Simulation summary

Formula & Theory & Remark & Result \\
\hline
junction between Ge and Hg0.0625Mg0.9375S0.5625Se0.4375 grown on Ge(110) & HSE06+SOC & this method failed a lab check: barrier for electrons & band offset CBM(Hg0.0625Mg0.9375S0.5625Se0.4375) − CBM(Ge) 0.220 eV \\
junction between AlAs1−xPx (x = 0.6875) and AlxGa1−xAs (x = 0.4375) grown on Al0.4375Ga0.5625As(001) & HSE06+SOC & - & band offset CBM(Al0.4375Ga0.5625As) − CBM(AlAs0.3125P0.6875) 0.577 eV; band offset VBM(AlAs0.3125P0.6875) − VBM(Al0.4375Ga0.5625As) -0.537 eV; calculated energy gap of AlAs0.3125P0.6875 1.870 eV; calculated energy gap of Al0.4375Ga0.5625As 1.910 eV \\